DFT results

## In-Ga-Zn oxide (amorphous, 2:3:1 metal atomic ratio), Ga atom (bonded to 4 O; 3.70 Å from the defect) at interstitial H (charge +1; as a hydroxyl; nearest metals Ga at 2.5 Å, In at 2.7 Å, In at 2.9 Å, Zn at 3.1 Å and Ga at 3.1 Å)
r2SCAN results
remark: not checked against measurements; a learned potential made the glass; without the cell's charged background, about 0.2 eV higher per unit of positive charge; with the core hole its sign may differ
initial-state Ga 1s binding-energy shift (relative to its element's mean in the defect-free film): -0.15 eV
initial-state Ga 1s binding-energy shift (relative to the same atom without the defect): 0.05 eV

## amorphous oxide of In and Ga in the atomic ratio 1:2, Ga atom (bonded to 4 O; 3.60 Å from the defect) at an O vacancy holding one H (charge +1; as H on metal; the missing O was bonded to 1 In and 2 Ga; nearest metals Ga at 1.7 Å, In at 2.0 Å, Ga at 2.6 Å, Ga at 3.3 Å and In at 3.4 Å)
r2SCAN results
remark: not checked against measurements; a learned potential made the glass; without the cell's charged background, about 0.2 eV higher per unit of positive charge; with the core hole its sign may differ
initial-state Ga 1s binding-energy shift (relative to its element's mean in the defect-free film): 0.45 eV
initial-state Ga 1s binding-energy shift (relative to the same atom without the defect): 0.06 eV

## In-Ga-Zn oxide (amorphous, 1:3:6 metal atomic ratio), Ga atom (bonded to 4 O; 2.90 Å from the defect) at an O vacancy holding two H (charge +2; as one H on metal and a hydroxyl; the missing O was bonded to 1 Ga and 3 Zn; nearest metals Ga at 1.6 Å, Zn at 2.1 Å, Zn at 2.1 Å, Zn at 2.6 Å and In at 3.4 Å)
r2SCAN results
remark: not checked against measurements; a learned potential made the glass; without the cell's charged background, about 0.2 eV higher per unit of positive charge; with the core hole its sign may differ
initial-state Ga 1s binding-energy shift (relative to its element's mean in the defect-free film): 0.05 eV
initial-state Ga 1s binding-energy shift (relative to the same atom without the defect): 0.04 eV

## amorphous oxide of Ga and Zn in the atomic ratio 2:1, Ga atom (bonded to 4 O; 3.51 Å from the defect) at an O vacancy (charge 0; the missing O was bonded to 3 Ga; nearest metals Ga at 1.5 Å, Ga at 1.9 Å, Ga at 2.2 Å, Ga at 3.1 Å and Zn at 3.4 Å)
r2SCAN results
remark: not checked against measurements; a learned potential made the glass; includes a lasting rearrangement of the glass; with the core hole its sign may differ
initial-state Ga 1s binding-energy shift (relative to its element's mean in the defect-free film): 0.43 eV
initial-state Ga 1s binding-energy shift (relative to the same atom without the defect): 0.14 eV

## In-Ga-Zn oxide (amorphous, 1:4:1 metal atomic ratio), Ga atom (bonded to 5 O; 2.89 Å from the defect) at an O vacancy holding one H (charge -1; as H on metal; the missing O was bonded to 2 Ga; nearest metals Ga at 1.9 Å, Ga at 2.3 Å, Zn at 2.6 Å, Ga at 2.9 Å and Zn at 3.0 Å)
r2SCAN results
remark: not checked against measurements; a learned potential made the glass; metals trap two of the electrons, and in HSE06 such forms are almost never as stable as charge +1; without the cell's charged background, about 0.2 eV higher per unit of positive charge; with the core hole its sign may differ
initial-state Ga 1s binding-energy shift (relative to its element's mean in the defect-free film): -0.25 eV
initial-state Ga 1s binding-energy shift (relative to the same atom without the defect): -0.28 eV

## amorphous Ga-Zn oxide (Ga:Zn = 5:1), Ga atom (bonded to 4 O; to 5 O without the defect; 3.47 Å from the defect) at two interstitial H from a split H2 (charge 0; as one H on metal and a hydroxyl; the metals nearest to either H are Ga at 1.6 Å, Ga at 2.4 Å, Ga at 2.5 Å, Zn at 2.8 Å and Ga at 3.0 Å)
r2SCAN results
remark: not checked against measurements; a learned potential made the glass; with the core hole its sign may differ
initial-state Ga 1s binding-energy shift (relative to its element's mean in the defect-free film): 0.00 eV
initial-state Ga 1s binding-energy shift (relative to the same atom without the defect): -0.09 eV

## InGaZnO4 in a low-density amorphous state at 4.75 g/cm³, Ga atom (bonded to 4 O; 3.07 Å from the defect) at an O vacancy (charge 0; the missing O was bonded to 2 In and 1 Ga; nearest metals Ga at 1.4 Å, In at 2.0 Å, In at 2.0 Å, Ga at 3.1 Å and Zn at 3.1 Å)
r2SCAN results
remark: not checked against measurements; a learned potential made the glass; with the core hole its sign may differ
initial-state Ga 1s binding-energy shift (relative to its element's mean in the defect-free film): 0.08 eV
initial-state Ga 1s binding-energy shift (relative to the same atom without the defect): -0.32 eV

## In-Ga-Zn oxide (amorphous, 3:1:1 metal atomic ratio), Ga atom (bonded to 5 O; 3.22 Å from the defect) at an O vacancy with one H 2.7 Å away (charge -1; as H on metal; the missing O was bonded to 2 In and 1 Ga; the metals nearest to the vacant site are In at 1.5 Å, Ga at 1.7 Å, In at 2.9 Å, Zn at 3.2 Å and In at 3.3 Å)
r2SCAN results
remark: not checked against measurements; a learned potential made the glass; metals trap two of the electrons, and in HSE06 such forms are almost never as stable as charge +1; includes a lasting rearrangement of the glass; without the cell's charged background, about 0.2 eV higher per unit of positive charge; with the core hole its sign may differ
initial-state Ga 1s binding-energy shift (relative to its element's mean in the defect-free film): -0.01 eV
initial-state Ga 1s binding-energy shift (relative to the same atom without the defect): 0.10 eV

## Ga2O3 in the amorphous phase, Ga atom (bonded to 5 O; 3.07 Å from the defect) at interstitial H (charge -1; as a hydroxyl; nearest metals Ga at 2.5 Å, Ga at 2.5 Å, Ga at 2.7 Å, Ga at 2.9 Å and Ga at 3.1 Å)
r2SCAN results
remark: not checked against measurements; a learned potential made the glass; metals trap two of the electrons; without the cell's charged background, about 0.2 eV higher per unit of positive charge; with the core hole its sign may differ
initial-state Ga 1s binding-energy shift (relative to its element's mean in the defect-free film): -0.29 eV
initial-state Ga 1s binding-energy shift (relative to the same atom without the defect): -0.07 eV

## amorphous Ga-Zn oxide (Ga:Zn = 1:1), Ga atom (bonded to 4 O; to 5 O without the defect; 2.02 Å from the defect) at an O vacancy (charge +2; the missing O was bonded to 2 Ga and 2 Zn; nearest metals Ga at 1.8 Å, Ga at 2.0 Å, Zn at 2.1 Å, Zn at 2.6 Å and Zn at 3.4 Å)
r2SCAN results
remark: not checked against measurements; a learned potential made the glass; without the cell's charged background, about 0.2 eV higher per unit of positive charge; with the core hole its sign may differ
initial-state Ga 1s binding-energy shift (relative to its element's mean in the defect-free film): 0.33 eV
initial-state Ga 1s binding-energy shift (relative to the same atom without the defect): 0.47 eV

## amorphous In-Ga oxide (In:Ga = 1:5), Ga atom (bonded to 5 O; 2.76 Å from the defect) (the lower in shift of 2 such) at interstitial H (charge -1; as a hydroxyl; nearest metals Ga at 2.6 Å, Ga at 2.6 Å, Ga at 2.8 Å, Ga at 2.8 Å and In at 3.0 Å)
r2SCAN results
remark: not checked against measurements; a learned potential made the glass; the structure isn't a minimum in HSE06; metals trap two of the electrons, and in HSE06 such forms are almost never as stable as charge +1; includes a lasting rearrangement of the glass; without the cell's charged background, about 0.2 eV higher per unit of positive charge; with the core hole its sign may differ
initial-state Ga 1s binding-energy shift (relative to its element's mean in the defect-free film): -0.03 eV
initial-state Ga 1s binding-energy shift (relative to the same atom without the defect): 0.39 eV

## In-Ga-Zn oxide (amorphous, 1:3:2 metal atomic ratio), Ga atom (bonded to 5 O; to 4 O without the defect; 3.62 Å from the defect) at interstitial H (charge -1; as H on metal; nearest metals Zn at 1.8 Å, In at 2.0 Å, Zn at 2.0 Å, Ga at 3.1 Å and Zn at 3.6 Å)
r2SCAN results
remark: not checked against measurements; a learned potential made the glass; usually not the lowest form at this charge; includes a lasting rearrangement of the glass; without the cell's charged background, about 0.2 eV higher per unit of positive charge; with the core hole its sign may differ
initial-state Ga 1s binding-energy shift (relative to its element's mean in the defect-free film): -0.29 eV
initial-state Ga 1s binding-energy shift (relative to the same atom without the defect): -0.48 eV

## amorphous oxide of In and Ga in the atomic ratio 1:1, Ga atom (bonded to 4 O; to 5 O without the defect; 2.26 Å from the defect) at an O vacancy with one H 2.4 Å away (charge -1; as H on metal; the missing O was bonded to 1 In and 2 Ga; the metals nearest to the vacant site are Ga at 1.3 Å, In at 1.9 Å, Ga at 2.2 Å, Ga at 3.6 Å and In at 3.6 Å)
r2SCAN results
remark: not checked against measurements; a learned potential made the glass; metals trap two of the electrons, and in HSE06 such forms are almost never as stable as charge +1; without the cell's charged background, about 0.2 eV higher per unit of positive charge; with the core hole its sign may differ
initial-state Ga 1s binding-energy shift (relative to its element's mean in the defect-free film): 0.23 eV
initial-state Ga 1s binding-energy shift (relative to the same atom without the defect): 0.20 eV

## amorphous Ga-Zn oxide (Ga:Zn = 1:5), Ga atom (bonded to 4 O; 3.55 Å from the defect) at an O vacancy (charge +2; the missing O was bonded to 2 Ga and 1 Zn; nearest metals Zn at 2.3 Å, Ga at 2.9 Å, Ga at 2.9 Å, Zn at 3.0 Å and Zn at 3.2 Å)
r2SCAN results
remark: not checked against measurements; a learned potential made the glass; includes a lasting rearrangement of the glass; without the cell's charged background, about 0.2 eV higher per unit of positive charge; with the core hole its sign may differ
initial-state Ga 1s binding-energy shift (relative to its element's mean in the defect-free film): 0.24 eV
initial-state Ga 1s binding-energy shift (relative to the same atom without the defect): 0.10 eV

## amorphous In-Ga-Zn oxide (In:Ga:Zn = 3:2:1), Ga atom (bonded to 5 O; 3.72 Å from the defect) at interstitial H (charge +1; as a hydroxyl; nearest metals Ga at 2.5 Å, In at 2.6 Å, In at 2.8 Å, In at 3.1 Å and In at 3.3 Å)
r2SCAN results
remark: not checked against measurements; a learned potential made the glass; without the cell's charged background, about 0.2 eV higher per unit of positive charge; with the core hole its sign may differ
initial-state Ga 1s binding-energy shift (relative to its element's mean in the defect-free film): 0.16 eV
initial-state Ga 1s binding-energy shift (relative to the same atom without the defect): 0.06 eV

## amorphous Ga-Zn oxide (Ga:Zn = 1:2), Ga atom (bonded to 5 O; 3.25 Å from the defect) at an O vacancy holding one H (charge +1; as H on metal; the missing O was bonded to 1 Ga and 2 Zn; nearest metals Ga at 1.7 Å, Zn at 1.9 Å, Zn at 3.3 Å, Zn at 3.3 Å and Ga at 3.3 Å)
r2SCAN results
remark: not checked against measurements; a learned potential made the glass; without the cell's charged background, about 0.2 eV higher per unit of positive charge; with the core hole its sign may differ
initial-state Ga 1s binding-energy shift (relative to its element's mean in the defect-free film): 0.15 eV
initial-state Ga 1s binding-energy shift (relative to the same atom without the defect): 0.09 eV

## amorphous In-Ga-Zn oxide (In:Ga:Zn = 1:2:1), Ga atom (bonded to 4 O; 2.72 Å from the defect) at interstitial H (charge -1; as H on metal; nearest metals Ga at 1.6 Å, Ga at 2.7 Å, Ga at 2.9 Å, Zn at 3.2 Å and Zn at 3.4 Å)
r2SCAN results
remark: not checked against measurements; a learned potential made the glass; usually not the lowest form at this charge; without the cell's charged background, about 0.2 eV higher per unit of positive charge; with the core hole its sign may differ
initial-state Ga 1s binding-energy shift (relative to its element's mean in the defect-free film): 0.13 eV
initial-state Ga 1s binding-energy shift (relative to the same atom without the defect): 0.04 eV

## In-Ga-Zn oxide (amorphous, 1:1:2 metal atomic ratio), Ga atom (bonded to 4 O; to 5 O without the defect; 3.23 Å from the defect) at interstitial H (charge +1; as a hydroxyl; nearest metals Ga at 2.5 Å, Zn at 2.6 Å, Ga at 2.7 Å, In at 2.7 Å and In at 2.8 Å)
r2SCAN results
remark: not checked against measurements; a learned potential made the glass; includes a lasting rearrangement of the glass; without the cell's charged background, about 0.2 eV higher per unit of positive charge; with the core hole its sign may differ
initial-state Ga 1s binding-energy shift (relative to its element's mean in the defect-free film): 0.53 eV
initial-state Ga 1s binding-energy shift (relative to the same atom without the defect): 0.26 eV

## In-Ga-Zn oxide (amorphous, 1:1:4 metal atomic ratio), Ga atom (bonded to 4 O; 3.32 Å from the defect) at an O vacancy (charge 0; the missing O was bonded to 1 In, 1 Ga and 2 Zn; nearest metals Ga at 1.6 Å, Zn at 1.7 Å, In at 2.1 Å, Zn at 2.6 Å and Ga at 3.3 Å)
r2SCAN results
remark: not checked against measurements; a learned potential made the glass; with the core hole its sign may differ
initial-state Ga 1s binding-energy shift (relative to its element's mean in the defect-free film): -0.32 eV
initial-state Ga 1s binding-energy shift (relative to the same atom without the defect): 0.01 eV